compound, system, method, remark, result
(101)-oriented alpha-cristobalite SiO2 with 4.9 Q3 Si-OH surface sites per nm², "band of the torsion of OH bonded to Si (one mode per cell) at the reacting site after the step O-H* + HfCp2Cl2 → O-Hf(C5H5)2Cl* + HCl, 1.6 nm² surface cell", rev-vdW-DF2, "such values missed their lab check in r2SCAN+rVV10; the product may have lower forms; less sure, as it couples to atoms that were held", harmonic wavenumber 496 cm-1
"Ge(100)-(2×1), with one SH and one H on each dimer, and every SH on the same side of the row", "band of the Ge-S stretch of SH bonded to Ge (2 modes per cell) at the reacting site before the step S-H* + HfCl4 → S-HfCl3* + HCl, 1.3 nm² cell", rev-vdW-DF2, -, harmonic wavenumber (intensity-weighted mean) 358 cm-1
hydroxylated (-111) surface of monoclinic HfO2 with 2.3 terminal OH/nm² and 2.3 bridging OH/nm², "band of the bend of OH bonded to two Hf (the 2nd highest in wavenumber of 3 such; one mode per cell) at the reacting site before the step O-H* + HfCp2Cl2 → O-Hf(C5H5)2Cl* + HCl, 1.3 nm² surface cell", rev-vdW-DF2, "such values missed their lab check in r2SCAN+rVV10; other bonds also changed, which the equation doesn't show", harmonic wavenumber 708 cm-1
β-Si3N4(0001) with surface densities of 6.0 nm⁻² for NH2 and 6.0 nm⁻² for NH, "band of the antisymmetric N-H stretch of weakly hydrogen-bonded NH2 bonded to Hf and Si (2 modes per cell) at the reacting site after the step N-HfCl3* + N2H4 → N-HfCl2(NHNH2)* + HCl (earlier: HfCl4 binds at N-H and loses Cl as HCl), 1.5 nm² surface cell", rev-vdW-DF2, such values missed their lab check in r2SCAN+rVV10; the product may have lower forms, harmonic wavenumber (intensity-weighted mean) 3432 cm-1